Simulation summary

formula	case	theory	remark	d_min(Au–X), X = any neighbouring atom [Å]
an extra Au atom in organosilicate glass (SiCOH) with one methyl group to each Si	charge +1, mean over cells' lowest sites	DFT (r2SCAN)	this method missed its lab check; the glass is a bond-switching model	1.97